{"compound": "hcp Hf", "method": "r2SCAN", "Fermi-surface rms of the electron group velocity [×10⁶ m/s]": 0.51, "logarithmic average phonon frequency ω_log [meV]": 11, "λ-weighted rms phonon frequency √⟨ω²⟩ [meV]": 12, "Eliashberg function moment 2∫ω α²F(ω) dω [meV²]": 60, "phonon energy at which the cumulative electron-phonon coupling λ(ω) reaches half its total [meV]": 11, "phonon cutoff energy [meV]": 20}
{"compound": "A15 Mo3Al", "space_group": "Pm-3n", "system": "Al(2p3/2) photoemission peak", "method": "HSE06", "binding energy below the Fermi energy [eV]": 71.84}